DFT results

Task: estimate the PBEsol result for Rb2CrCl2Br2 (I4/mmm) (spins alternating (101) planes).
Answer: magnetic moment 0.00 μB per atom

Task: estimate the TM result for orthorhombic AgNi (Pmma) (AFM, alternating (100) planes).
Answer: magnetic moment 0.00 μB per atom

Task: estimate the TM result for cubic AlMnRuZr (F4̄3m).
Answer: magnetic moment 0.50 μB per atom

Q: What does r2SCAN+rVV10 give for Mn6C2O (P42/mnm)?
A: The magnetic moment is 1.97 μB per atom.

Q: What does LDA give for trigonal HfS₆SnV (P3m1) (FM state)?
A: The magnetic moment is 0.11 μB per atom.

Q: What does HSE06 give for cubic CoFe₄Nb (F4̄3m)?
A: The magnetic moment is 1.93 μB per atom.

Q: What does PBEsol give for trigonal Ce₂O₂S (P3̄m1) (remark: doubtful: the smearing may have much effect on the result)?
A: The magnetic moment is 0.39 μB per atom.

Task: estimate the r2SCAN result for monoclinic F₄GeNi (C2/c) (at a pressure of 3 GPa).
Answer: magnetic moment 0.33 μB per atom